DFT results

## KRbAl₂S₄ [Pm]
LDA results
calculated band gap: 3.06 eV